DFT results

According to r2SCAN, In₆NP₂As₃ in P3m1, #156 has a volume of 25.3 Å³ per atom.